orthorhombic HgAg2 [Immm]; r2SCAN; magnetization M 0.00 μB/atom
orthorhombic Pt3CaO6 [Immm]; r2SCAN, quasi-harmonic to first order; mean linear thermal expansion coefficient at room temperature from r2SCAN 6.6 ppm/K; r2SCAN average linear TEC in the range 300–1000 K 8.1 ppm/K; r2SCAN-calculated mean Grüneisen constant at room temperature 1.34; thermal pressure coefficient αK_T at room temperature calculated with r²SCAN 3.63 MPa/K
orthorhombic RhGaZnO4 [Imma]; r2SCAN; magnetization M 0.00 μB/atom
(0001)-oriented rhombohedral Be3Ni4Si2 surface [R-3m], without spin polarization; PBEsol; surface formation energy 1.87 J/m^2
monoclinic FeAgGe2O6 [C2/c]; r2SCAN+U; magnetization M 0.00 μB/atom
tetragonal AlNi2Te [P4/nmm]; r2SCAN+rVV10 (remark: the magnetic order is undecided); magnetization M 0.04 μB/atom
(10-1)-oriented monoclinic Sc3SiTe2 surface [C2/m]; r2SCAN; surface formation energy 0.57 J/m^2
trigonal InCdCsSb2 [P3m1]; r2SCAN+rVV10; K0 28 GPa
NiGa2O4 [Imma]; r2SCAN+U; mass density 6.16 g/cm^3; E_compound − E_competing phases 6 meV atom⁻¹
tetragonal CuNiDySi2 [P4/nmm]; r2SCAN; enthalpy of formation -0.77 eV per atom
tetragonal ZnAg2GeS4 [P-42m], temperature: 900, bands: hse06, carriers: holes, doping: 19; perturbation theory (r2SCAN); optical dielectric constant (AMSET input) 6.6
orthorhombic InScTe3 [Cmc21]; r2SCAN+rVV10; magnetization M 0.00 μB/atom
cubic ZrRaO3 [Pm-3m]; G₀W₀@r2SCAN; hole complexity factor (G0W0) 5.6; mh* (G0W0, lightest direction) 2.22 m_0; maximum directional hole effective mass (G₀W₀) 2.22 m_0; assured p-type complexity factor calculated with G0W0 2.9; assured valence-band density of states effective mass in the G0W0 approximation 3.95 m_0
Cu2Be13Te14 [R3m], (11-26) surface; r2SCAN+rVV10 (remark: perhaps lowered by a distortion); surface formation energy 0.61 J/m^2
Pb15TiO17 [Pmm2]; r2SCAN+rVV10; mass density 9.25 g/cm^3; E_compound − E_competing phases 5 meV atom⁻¹; E_coh per atom 4.49 eV per atom
hexagonal Ti6Si2B [P-62m]; r2SCAN; magnetization M 0.00 μB/atom